Computed values

polar orthorhombic (Pca21) Hf0.5Zr0.5O2 with Ce on 12.5% of the cation sites, clamped to the polar phase's (001) plane at 0% biaxial strain, in its own lowest orientation, one quasi-random Hf14Zr14Ce4O64 cell / r2SCAN (remark: not checked against measurements) / film energy relative to the polar orthorhombic phase (Pca2_1) film: 0.0 meV per formula unit
Sc-doped polar orthorhombic Hf0.5Zr0.5O2 (Pca2₁) with Sc on 12.5% of cation sites and charge-compensating vacancies on 3.12% of O sites, in-plane lattice fixed to the polar phase's (001) plane at 0% biaxial strain, most stable orientation of this phase, one Hf14Zr14Sc4O62 special quasirandom structure / HSE06 on r2SCAN+rVV10 geometries (remark: not checked against measurements) / film energy relative to the polar orthorhombic phase (Pca2_1) film: 0.0 meV per formula unit
scandium-doped ZrO2, monoclinic P21/c polymorph, 12.5% cation-site substitution, 3.12% of O sites vacant as compensation, in-plane lattice fixed to the polar phase's (001) plane at -2% biaxial strain, most stable orientation of this phase, one Zr28Sc4O62 special quasirandom structure / HSE06 on r2SCAN+rVV10 geometries (remark: not checked against measurements; the polar phase is strongly distorted) / film energy relative to the polar orthorhombic phase (Pca2_1) film: -32.4 meV per formula unit
non-polar Pbcn phase of HfO2 with 6.25% of the cations replaced by Y and 1.56% of the O sites vacant for charge compensation, in-plane lattice fixed to the polar phase's (001) plane at -2% biaxial strain, most stable orientation of this phase, one Hf30Y2O63 special quasirandom structure / r2SCAN (remark: not checked against measurements) / film energy relative to the polar orthorhombic phase (Pca2_1) film: 15.7 meV per formula unit
antipolar orthorhombic (Pbca) HfO2 with Sc on 6.25% of the cation sites and compensating vacancies on 1.56% of the O sites, clamped to the polar phase's (001) plane at +1% biaxial strain, in its own lowest orientation, one quasi-random Hf30Sc2O63 cell / r2SCAN+rVV10 (remark: not checked against measurements) / film energy relative to the polar orthorhombic phase (Pca2_1) film: -20.0 meV per formula unit
polar orthorhombic (Pca21) Hf0.5Zr0.5O2 with La on 12.5% of the cation sites and compensating vacancies on 3.12% of the O sites, clamped to the polar phase's (111) plane at 0% biaxial strain, in its own lowest orientation, one quasi-random Hf14Zr14La4O62 cell / HSE06 on r2SCAN+rVV10 geometries (remark: not checked against measurements) / film energy relative to the polar orthorhombic phase (Pca2_1) film: 0.0 meV per formula unit
P42/nmc tetragonal ZrO2, Al on 12.5% of cation sites, compensating O vacancies on 3.12% of O sites, in-plane lattice fixed to the polar phase's (111) plane at +2% biaxial strain, most stable orientation of this phase, one Zr28Al4O62 special quasirandom structure / r2SCAN (remark: the same calculation in r2SCAN+rVV10 missed its lab check; the polar phase is strongly distorted; the tetragonal cell is distorted, and is tetragonal only on average) / film energy relative to the polar orthorhombic phase (Pca2_1) film: -15.1 meV per formula unit
Ti-doped antipolar orthorhombic Pbca Hf0.5Zr0.5O2 with 12.5% of the cation sites occupied by Ti, in-plane lattice fixed to the polar phase's (001) plane at 0% biaxial strain, most stable orientation of this phase, one Hf14Zr14Ti4O64 special quasirandom structure / PBEsol (remark: not checked against measurements) / film energy relative to the polar orthorhombic phase (Pca2_1) film: -7.0 meV per formula unit
P42/nmc tetragonal Hf0.5Zr0.5O2, Be on 3.12% of cation sites, compensating O vacancies on 1.56% of O sites, in-plane lattice fixed to the polar phase's (111) plane at +2% biaxial strain, most stable orientation of this phase, one Zr16Hf15BeO63 special quasirandom structure / HSE06 on r2SCAN+rVV10 geometries (remark: the same calculation in r2SCAN+rVV10 missed its lab check; the tetragonal cell is distorted, and is tetragonal only on average) / film energy relative to the polar orthorhombic phase (Pca2_1) film: -0.6 meV per formula unit
polar orthorhombic (Pca21) Hf0.5Zr0.5O2 with Sr on 3.12% of the cation sites and compensating vacancies on 1.56% of the O sites, clamped to the polar phase's (111) plane at -3% biaxial strain, in its own lowest orientation, one quasi-random Zr16Hf15SrO63 cell / HSE06 on r2SCAN+rVV10 geometries (remark: not checked against measurements) / film energy relative to the polar orthorhombic phase (Pca2_1) film: -0.3 meV per formula unit
Y:HfO2 in the antipolar Pbca phase, 12.5 cation% Y, with compensating V_O on 3.12% of O sites, in-plane lattice fixed to the polar phase's (111) plane at -2% biaxial strain, most stable orientation of this phase, one Hf28Y4O62 special quasirandom structure / r2SCAN+rVV10 (remark: not checked against measurements) / film energy relative to the polar orthorhombic phase (Pca2_1) film: 2.7 meV per formula unit
beryllium-doped ZrO2, monoclinic P21/c polymorph, 3.12% cation-site substitution, 1.56% of O sites vacant as compensation, in-plane lattice fixed to the polar phase's (001) plane at +2% biaxial strain, most stable orientation of this phase, one Zr31BeO63 special quasirandom structure / r2SCAN (remark: not checked against measurements) / film energy relative to the polar orthorhombic phase (Pca2_1) film: -84.8 meV per formula unit
antipolar orthorhombic (Pbca) Hf0.5Zr0.5O2, clamped to the polar phase's (101) plane at -2% biaxial strain, in its own lowest orientation, one quasi-random Hf16Zr16O64 cell / r2SCAN+rVV10 (remark: not checked against measurements) / film energy relative to the polar orthorhombic phase (Pca2_1) film: -26.5 meV per formula unit
o-ZrO2 (Pca2₁, polar) with 1.56% of O sites vacant and uncompensated, Zr32O63 supercell in its lowest-energy orientation, clamped to the 0% biaxially strained (001) plane of the polar phase / r2SCAN+rVV10 (remark: not checked against measurements) / film energy relative to the polar orthorhombic phase (Pca2_1) film: 0.0 meV per formula unit
P42/nmc tetragonal ZrO2, Ba on 6.25% of cation sites, compensating O vacancies on 3.12% of O sites, in-plane lattice fixed to the polar phase's (111) plane at -2% biaxial strain, most stable orientation of this phase, one Zr30Ba2O62 special quasirandom structure / r2SCAN (remark: the same calculation in r2SCAN+rVV10 missed its lab check; the tetragonal cell is distorted, and is tetragonal only on average) / film energy relative to the polar orthorhombic phase (Pca2_1) film: -20.4 meV per formula unit
Zn:ZrO2 in the antipolar Pbca phase, 3.12 cation% Zn, with compensating V_O on 1.56% of O sites, in-plane lattice fixed to the polar phase's (001) plane at +2% biaxial strain, most stable orientation of this phase, one Zr31ZnO63 special quasirandom structure / r2SCAN (remark: not checked against measurements) / film energy relative to the polar orthorhombic phase (Pca2_1) film: -9.9 meV per formula unit
P42/nmc tetragonal HfO2, Gd on 6.25% of cation sites, compensating O vacancies on 1.56% of O sites, in-plane lattice fixed to the polar phase's (111) plane at -3% biaxial strain, most stable orientation of this phase, one Hf30Gd2O63 special quasirandom structure / PBEsol (remark: the same calculation in r2SCAN+rVV10 missed its lab check; the tetragonal cell is distorted, and is tetragonal only on average) / film energy relative to the polar orthorhombic phase (Pca2_1) film: -31.2 meV per formula unit
aluminum-doped HfO2, monoclinic P21/c polymorph, 12.5% cation-site substitution, 3.12% of O sites vacant as compensation, in-plane lattice fixed to the polar phase's (111) plane at -2% biaxial strain, most stable orientation of this phase, one Hf28Al4O62 special quasirandom structure / r2SCAN (remark: not checked against measurements; a more distorted form of the stress-free polar phase is lower) / film energy relative to the polar orthorhombic phase (Pca2_1) film: -67.9 meV per formula unit
Ce-doped antipolar orthorhombic Pbca ZrO2 with 6.25% of the cation sites occupied by Ce, in-plane lattice fixed to the polar phase's (001) plane at +2% biaxial strain, most stable orientation of this phase, one Zr30Ce2O64 special quasirandom structure / r2SCAN+rVV10 (remark: not checked against measurements) / film energy relative to the polar orthorhombic phase (Pca2_1) film: -14.3 meV per formula unit
P42/nmc tetragonal Hf0.5Zr0.5O2, Er on 6.25% of cation sites, compensating O vacancies on 1.56% of O sites, in-plane lattice fixed to the polar phase's (111) plane at -2% biaxial strain, most stable orientation of this phase, one Hf15Zr15Er2O63 special quasirandom structure / PBEsol (remark: the same calculation in r2SCAN+rVV10 missed its lab check; the tetragonal cell is distorted, and is tetragonal only on average) / film energy relative to the polar orthorhombic phase (Pca2_1) film: -1.9 meV per formula unit
Ce-doped antipolar orthorhombic Pbca HfO2 with 6.25% of the cation sites occupied by Ce, in-plane lattice fixed to the polar phase's (001) plane at +3% biaxial strain, most stable orientation of this phase, one Hf30Ce2O64 special quasirandom structure / LDA (remark: not checked against measurements) / film energy relative to the polar orthorhombic phase (Pca2_1) film: -27.3 meV per formula unit
P42/nmc tetragonal Hf0.5Zr0.5O2, Ba on 3.12% of cation sites, compensating O vacancies on 1.56% of O sites, in-plane lattice fixed to the polar phase's (001) plane at -1% biaxial strain, most stable orientation of this phase, one Zr16Hf15BaO63 special quasirandom structure / r2SCAN+rVV10 (remark: this method missed its lab check; the tetragonal cell is distorted, and is tetragonal only on average) / film energy relative to the polar orthorhombic phase (Pca2_1) film: 53.6 meV per formula unit
tetragonal polymorph of ZrO2 (P42/nmc), epitaxially strained to the (011) plane of the polar phase at -1% biaxial strain, in its own lowest-energy orientation / PBEsol (remark: the same calculation in r2SCAN+rVV10 missed its lab check) / film energy relative to the polar orthorhombic phase (Pca2_1) film: 22.5 meV per formula unit
tetragonal ZrO2 (P42/nmc) doped with nitrogen on 3.12% of the anion sites, charge-balanced by oxygen vacancies on 1.56% of the O sites, Zr32O61N2 supercell in its lowest-energy orientation, clamped to the 0% biaxially strained (111) plane of the polar phase / LDA (remark: the same calculation in r2SCAN+rVV10 missed its lab check) / film energy relative to the polar orthorhombic phase (Pca2_1) film: -3.9 meV per formula unit
HfO2:(La,Ta) in the polar Pca2₁ phase, on 6.25% and 6.25% of cation sites respectively, in-plane lattice fixed to the polar phase's (001) plane at -2% biaxial strain, most stable orientation of this phase, one Hf28La2Ta2O64 special quasirandom structure / r2SCAN (remark: not checked against measurements) / film energy relative to the polar orthorhombic phase (Pca2_1) film: -21.2 meV per formula unit
o-ZrO2 (Pca2₁, polar) with 3.12% of O sites vacant and uncompensated, Zr32O62 supercell in its lowest-energy orientation, clamped to the 0% biaxially strained (001) plane of the polar phase / HSE06 on r2SCAN+rVV10 geometries (remark: not checked against measurements) / film energy relative to the polar orthorhombic phase (Pca2_1) film: 0.0 meV per formula unit
P42/nmc tetragonal ZrO2, La on 12.5% of cation sites, compensating O vacancies on 3.12% of O sites, in-plane lattice fixed to the polar phase's (111) plane at 0% biaxial strain, most stable orientation of this phase, one Zr28La4O62 special quasirandom structure / HSE06 on r2SCAN+rVV10 geometries (remark: the same calculation in r2SCAN+rVV10 missed its lab check; the polar phase is strongly distorted) / film energy relative to the polar orthorhombic phase (Pca2_1) film: -22.2 meV per formula unit
Sc:HfO2 in the antipolar Pbca phase, 12.5 cation% Sc, with compensating V_O on 3.12% of O sites, in-plane lattice fixed to the polar phase's (111) plane at 0% biaxial strain, most stable orientation of this phase, one Hf28Sc4O62 special quasirandom structure / HSE06 on r2SCAN+rVV10 geometries (remark: not checked against measurements) / film energy relative to the polar orthorhombic phase (Pca2_1) film: -4.2 meV per formula unit
antipolar orthorhombic (Pbca) HfO2 with Lu on 6.25% of the cation sites and compensating vacancies on 1.56% of the O sites, clamped to the polar phase's (111) plane at +2% biaxial strain, in its own lowest orientation, one quasi-random Hf30Lu2O63 cell / LDA (remark: not checked against measurements) / film energy relative to the polar orthorhombic phase (Pca2_1) film: -10.7 meV per formula unit
Lu:ZrO2 in the antipolar Pbca phase, 6.25 cation% Lu, with compensating V_O on 1.56% of O sites, in-plane lattice fixed to the polar phase's (001) plane at +2% biaxial strain, most stable orientation of this phase, one Zr30Lu2O63 special quasirandom structure / HSE06 on r2SCAN+rVV10 geometries (remark: not checked against measurements) / film energy relative to the polar orthorhombic phase (Pca2_1) film: -9.5 meV per formula unit
P42/nmc tetragonal ZrO2, Ga on 12.5% of cation sites, compensating O vacancies on 3.12% of O sites, in-plane lattice fixed to the polar phase's (111) plane at 0% biaxial strain, most stable orientation of this phase, one Zr28Ga4O62 special quasirandom structure / HSE06 on r2SCAN+rVV10 geometries (remark: the same calculation in r2SCAN+rVV10 missed its lab check; the polar phase is strongly distorted; the tetragonal cell is distorted, and is tetragonal only on average) / film energy relative to the polar orthorhombic phase (Pca2_1) film: -25.5 meV per formula unit
indium-doped HfO2, monoclinic P21/c polymorph, 6.25% cation-site substitution, 1.56% of O sites vacant as compensation, in-plane lattice fixed to the polar phase's (111) plane at +2% biaxial strain, most stable orientation of this phase, one Hf30In2O63 special quasirandom structure / r2SCAN (remark: not checked against measurements) / film energy relative to the polar orthorhombic phase (Pca2_1) film: -15.4 meV per formula unit